- Al2GeSnSr3 (Imm2, orthorhombic): PET-OMat-S (machine-learned potential) (remark: without LO-TO splitting) top zone-centre optical mode 387 cm-1